Simulation summary

Calculations on the tetragonal LaPd₂Al₂ (104) surface in P4/nmm with DFT-r2SCAN yield a surface energy of 1.32 J/m². Calculations on the cubic perovskite SrNbO₃ (100) surface with r2SCAN+rVV10 yield a surface energy of 1.50 J/m². Calculations on the rhombohedral Hf₂Te₃ (21̄1̄3) surface in R3̄ with DFT-r2SCAN yield a surface energy of 0.58 J/m². Calculations on the triclinic Sc₃Ni₂ (321) surface in P1̄ (no spin) with DFT-r2SCAN yield a surface energy of 1.40 J/m². Calculations on the monoclinic ordered PbZr₀.₆₂₅Ti₀.₃₇₅O₃ (001) surface in Pm with DFT-r2SCAN (remark: may be polar) yield a surface energy of 0.99 J/m². With DFT-r2SCAN, we obtain for the triclinic Ti₇V(CO₃)₁₆ (11̄0) surface in P1̄ (remark: may be polar) a surface energy of 0.64 J/m². With DFT-r2SCAN, we obtain for the triclinic Mg₇GeSb₈F₄₀ (110) surface in P1 a surface energy of 0.35 J/m². Calculations on the (10-17) surface of Hf3Co8Cu in R3m with DFT-r2SCAN yield a surface energy of 2.50 J/m².